Simulation summary

compound; case; functional; remark; result
Ga-Zn-O in the amorphous phase (Ga:Zn at. ratio 5:1); mean spectrum of 8 random O atoms, quenched structure 8, no defects, broadening of 1 eV, energy axis shifted so the ZnO peak matches experiment; r2SCAN with a full core hole; "not checked against measurements; a learned potential made the glass"; σ_abs at the only O K-edge peak 1.07 Mb
one Ar atom on free-standing graphene with a four-atom hole (one C and its three neighbours); at the saddle point for passage through the sheet; HSE06-D3(BJ) on r2SCAN+rVV10 geometries; -; net spin magnetisation 2 Bohr magnetons